Simulation summary

We ran HSE06 on r²SCAN+rVV10 geometries on Sc-doped polar orthorhombic HfO2 (Pca2₁) with Sc on 6.25% of cation sites and charge-compensating vacancies on 1.56% of O sites ((111) thin film, in-plane biaxial strain 0%, one Hf30Sc2O63 quasirandom supercell, homogeneous ferroelectric switching with the path passing through the tetragonal polymorph) and found that its calculated E_gap (at the transition state) is 5.7 eV.

When Cr on Zr's site in ZrSi2 [Cmcm] is calculated with RPBE on r²SCAN geometries (remark: not checked against measurements; may not be converged with the cell's size), the heat of solution of chromium (references: bulk Cr and bulk Zr) is 2.74 eV.

When the reaction Ir(MeCp)(chd)* → Ir(cyclo[CH2CHCHCHCHCH])(MeCp)* + H* on Ir(211) precovered with 5.5 H per nm² (1.82 nm² cell, chd: 1,3-cyclohexadiene) is calculated with optB88-vdW//rev-vdW-DF2 (remark: the same calculation in rev-vdW-DF2 missed its lab check on clean surfaces' barriers), the TS energy vs. gas-phase reactant is -2.86 eV.

When layered hexagonal (held flat) Zn0.67Mg0.33O with Li on 8.33% of the cation sites and compensating vacancies on 4.17% of the O sites (stress-free, one quasi-random Zn28Mg16Li4O46 cell) is calculated with DFT (LDA) (remark: not checked against measurements), the a-axis lattice parameter is 3.416 Å and the lattice constant c is 4.269 Å.

We ran DFT (r2SCAN) on a Ga atom (bonded to 5 O; 3.32 Å from the defect) at an O vacancy (charge +2; the missing O was bonded to 1 In, 2 Ga and 1 Zn; nearest metals In at 2.4 Å, Ga at 2.5 Å, Zn at 2.7 Å, Ga at 2.8 Å and Zn at 3.2 Å) in amorphous In-Ga-Zn oxide (In:Ga:Zn = 1:4:1) (remark: not checked against measurements; a learned potential made the glass; includes a lasting rearrangement of the glass; without the cell's charged background, about 0.2 eV higher per unit of positive charge; with the core hole its sign may differ) and found that its initial-state Ga 1s core-level binding energy shift relative to the Ga average in the defect-free film is -0.33 eV and its defect-induced initial-state shift in the Ga 1s binding energy of the same atom is -0.26 eV.

When a substitutional Rh impurity at the Hf site (Rh_Hf) in polar orthorhombic hafnia [Pca2_1] is calculated with hybrid DFT (HSE06) (remark: less sure for a partly filled d or f shell; an unsure finite-size correction; the host's gap may be too narrow), the charge-state transition level (3-/5-) referenced to the VBM is 5.02 eV and the charge-state transition level (3-/5-) under the CBM is 1.07 eV.

When the removal of one surface atom as CCl4(g) on diamond(100)-(2×1), with one H on each dimer atom, after replacing 11.9 H per nm² by Cl (A = 1.01 nm² per surface cell) is calculated with RPBE//r²SCAN+rVV10 (remark: not checked against measurements; an upper bound), the energy required for removal at the least strongly held site found, any ligands being taken from the surface is 0.28 eV.

When a Ga atom (neighbours O at 1.80, 1.81, 1.85 and 1.86 Å; nearest metal Zn at 2.97 Å; 2.17 Å from the defect) at interstitial H (charge +1; as a hydroxyl; nearest metals Ga at 2.2 Å, Zn at 2.3 Å, Zn at 2.3 Å, Zn at 2.7 Å and Zn at 2.8 Å) in a-In–Ga–Zn–O with cation ratio In:Ga:Zn = 1:3:6 is calculated with HSE06 ΔSCF on r²SCAN geometries (remark: not checked against measurements; a learned potential made the glass; includes a lasting rearrangement of the glass; without the cell's charged background, about 0.2 eV higher per unit of positive charge), the Ga 2p core-level binding energy shift relative to the Ga average in the defect-free film is 0.08 eV.

We ran DFT (r2SCAN) on an interstitial Br atom (Br_i) in theta-aluminum oxide [C2/m] (at the global minimum of its migration energy profile) (remark: not checked against measurements) and found that its relaxation volume at charge +1, Fermi level at the top of the valence band is 19.4 Å3 and its V_rel (q = +1, EF = CBM) is 26.5 Å3.

When decomposition of adsorbed CCCHCO to adsorbed CHCC and adsorbed CO on the Rh(100) surface is calculated with harmonic transition-state theory on RPBE//rev-vdW-DF2, the 200 °C forward rate constant, log10(k/s⁻¹) is 8.0, the 300 °C forward rate constant, log10(k/s⁻¹) is 8.9, the 400 °C forward rate constant, log10(k/s⁻¹) is 9.5 and the log10 of the backward rate constant in site⁻¹ s⁻¹ at 300 °C and unit coverages is 4.0.

When an interstitial Au atom (Au_i) in cubic ordered In0.75Al0.25As [P-43m] (chemically ordered alloy, elemental reservoirs (Δμi = 0 for all species)) is calculated with r²SCAN+rVV10 with HSE06 band edges (remark: a lower state may be missing; not checked against measurements), the defect formation energy at mid-gap is 1.53 eV and the most stable charge state with the Fermi level at midgap is 1 e.

When the reactant complex of the gas-phase oxidative addition Rh(Me-amd)(CO) + PH3 → RhH(Me-amd)(PH2)(CO) (singlet; Me-amd: N,N'-dimethylacetamidinate) is calculated with ωB97M-V//ωB97X-D3(BJ) (remark: not checked against measurements), the ΔH_298 with respect to the isolated reactants is -171.0 kJ mol⁻¹.

When an O atom (bonded to 4 Zn; 3.11 Å from the defect) at an O vacancy with one H 3.4 Å away (charge -1; as H on metal; the missing O was bonded to 1 Ga and 2 Zn; the metals nearest to the vacant site are Zn at 1.6 Å, Zn at 1.7 Å, Zn at 2.1 Å, Zn at 2.2 Å and Zn at 3.3 Å) in a-In–Ga–Zn–O with cation ratio In:Ga:Zn = 1:1:4 is calculated with HSE06 on r²SCAN geometries (remark: such values missed their lab check; a learned potential made the glass; it may ionize in a larger cell; metals trap two of the electrons, and in HSE06 such forms are almost never as stable as charge +1; includes a lasting rearrangement of the glass), the ¹⁷O quadrupole coupling C_Q (eQV_zz/h) is 3.42 MHz.

We ran r²SCAN+rVV10 on a free-standing (001) film of 6 cation layers cut from monoclinic (P21/c) Hf0.5Zr0.5O2 (Hf and Zr in alternate planes, 2×1 cell, bare, doped with 1 Zn for Hf and 1 O vacancy per 53 Å² cell, dopants in the second cation layer at the face with the lower vacuum level before doping) (remark: not checked against measurements) and found that its average change in bond vectors upon doping, cation layer 1 counted from the side whose vacuum level is higher before doping is 0.03 Å, its average change in bond vectors upon doping, cation layer 2 counted from the side whose vacuum level is higher before doping is 0.04 Å, its average change in bond vectors upon doping, cation layer 3 counted from the side whose vacuum level is higher before doping is 0.07 Å, its average change in bond vectors upon doping, cation layer 4 counted from the side whose vacuum level is higher before doping is 0.16 Å, its average change in bond vectors upon doping, cation layer 5 counted from the side whose vacuum level is higher before doping is 0.65 Å and its average change in bond vectors upon doping, cation layer 6 counted from the side whose vacuum level is higher before doping is 0.75 Å.

We ran hybrid DFT (HSE06) on a substitutional Rh impurity at the Ti site (Rh_Ti) in rutile (titanium dioxide) (charge +1, spin 1, about Cs symmetry, nucleus: Ti with 6 O at 1.82 to 2.16 Å, 3.66 Å from the atom with the most spin, mean of 2 alike) (remark: not checked against measurements) and found that its ⁴⁷Ti quadrupolar coupling constant is -26.1 MHz and its EFG asymmetry parameter η is 0.67.

When the aqueous reaction of HCl with the In-silicate model cluster [In(OH)3-OSi(OH)3]⁻ to break the In-O bond (reactants plus 3 explicit H2O, preformed etchant complex conc. 1 M, incoming group attaches to the metal first) is calculated with LC-ωPBE-D3(BJ)/SMD//B3LYP-D4 (remark: this method missed its lab check; the metal has fewer neighbors than in many solids, so may react far more easily than its film; the metal may hold too few waters; ωB97M-V's barriers on metals are below measured ones; forms with a further bridge, which can be much lower, were left out), the effective activation Gibbs energy at 25 °C (maximum rise above the lowest preceding minimum, reactants included) is 21.8 kJ mol⁻¹ and the log10 of the Eyring rate constant per bond (s⁻¹) at 25 °C and 1 M preassociated etchant is 9.0.

When Bi_3 cluster on Ru(0001) fully covered with H occupying the fcc hollow sites (adsorbed without reacting with the surface) is calculated with DFT-PBEsol (remark: the same calculation in r2SCAN+rVV10 missed its lab check), the heaped or upright form energy, taken relative to the flat-lying form is 2.61 eV.

We ran harmonic transition-state theory on RPBE//rev-vdW-DF2 on the reaction H2O* + O* → 2 OH* on Si-terminated NbSi2(10-12) precovered with 13.7 O per nm² (lateral cell area: 1.53 nm²) (remark: the surface itself rearranges; the layer has a lower arrangement that the search missed; the layer rearranges into a higher form than its reference, and a lower one may exist; may include a further rebuilding of the surface; the barrier may be too low, as DFT didn't follow the whole path) and found that its log10 of the backward rate constant in site⁻¹ s⁻¹ at 300 °C and unit coverages is -11.6.

We ran transition-state theory on rev-vdW-DF2//r²SCAN+rVV10 on the reaction Si-N-H* + BCl3 → Si-N-BCl2* + HCl (next cycle's ligand exchange; following N-H* + SiCl4 → N-SiCl3* + HCl and then N-SiCl3* + NH3 → N-SiCl2(NH2)* + HCl and then N-SiCl2(NH2)* + NH3 → N-SiCl(NH2)2* + HCl and then N-SiCl(NH2)2* + NH3 → N-Si(NH2)3* + HCl; the grafted Si is bonded to one NH of the surface) on β-Si3N4(0001) terminated with 6.0 NH2 and 6.0 NH groups per nm² (lateral cell size 1.50 nm²) (remark: r2SCAN+rVV10 missed its lab check on barriers; the products lie above the transition state) and found that its log10 of the first-order rate constant in s⁻¹ for barrier crossing from the adsorbed state at 100 °C is 0.4, its log10 of the first-order rate constant in s⁻¹ for barrier crossing from the adsorbed state at 200 °C is 3.1, its log10 of the first-order rate constant in s⁻¹ for barrier crossing from the adsorbed state at 300 °C is 4.9 and its log10 of the first-order rate constant in s⁻¹ for barrier crossing from the adsorbed state at 400 °C is 6.1.

We ran r²SCAN on HSE06 geometries on a substitutional Cr impurity at the Al site (Cr_Al) in wurtzite aluminum nitride (charge -2, spin 5/2, about C3v symmetry, nucleus: Al with 4 N at 1.82 to 1.92 Å, 3.0 Å from the atom with the most spin, mean of 3 alike) (remark: the isotropic part lacks core polarization) and found that its isotropic hyperfine parameter a for ²⁷Al is 2.15 MHz and its axial part b of the aluminum-27 hyperfine interaction (A∥ = A_iso + 2b) is 0.52 MHz.

When an O atom (bonded to 1 In, 2 Ga and 1 Zn; 3.02 Å from the defect) at interstitial H (charge +1; as a hydroxyl; nearest metals Ga at 2.4 Å, Ga at 2.5 Å, Ga at 2.6 Å, In at 2.8 Å and Zn at 2.8 Å) in amorphous In-Ga-Zn oxide (In:Ga:Zn = 2:3:1) is calculated with DFT (r2SCAN) (remark: such values missed their lab check; a learned potential made the glass), the ¹⁷O quadrupole coupling C_Q (eQV_zz/h) is 3.22 MHz and the EFG asymmetry parameter η is 0.42.

When an O atom (bonded to 3 Ga; 2.72 Å from the defect) at an O vacancy holding one H (charge +1; as H on metal; the missing O was bonded to 1 In and 2 Ga; nearest metals Ga at 1.7 Å, In at 2.2 Å, Ga at 2.8 Å, Ga at 3.0 Å and Ga at 3.3 Å) in non-crystalline In-Ga oxide of metal composition In:Ga = 1:5 is calculated with DFT (r2SCAN) (remark: such values missed their lab check; a learned potential made the glass; includes a lasting rearrangement of the glass), the ¹⁷O quadrupole coupling C_Q (eQV_zz/h) is 5.40 MHz and the EFG asymmetry parameter η is 0.66.

When the adsorbed product of the step AlMe* → Al* + Me* (earlier: AlMe3 monomer dissociates at its bond to Me, then the fragment gives Me to the face) on clean Co(0001) surface (coverage 1.19 × 10¹⁴ cm⁻²) is calculated with r²SCAN on r²SCAN+rVV10 geometries (remark: the product may have lower forms), the work function Φ of the adsorbate/substrate system is 3.87 eV.

When a W atom (bonded to 10 W at 2.57 to 3.20 Å and 2 Hf at 3.22 to 3.56 Å; 2.0 Å from the defect's centre; in the electrode's outer plane) at an O vacancy (1.9 Å into the monoclinic HfO2(010) from the electrode's outer plane) in a stack of metal-insulator-metal stack (monoclinic HfO2(010), W(110) electrodes, O excess of 5.6 atoms/nm²) is calculated with r²SCAN ΔSCF (remark: atoms' shifts narrowly missed their lab check; one small model of the interface), the W 4f core-level shift relative to the same atom in the defect-free structure is -0.47 eV.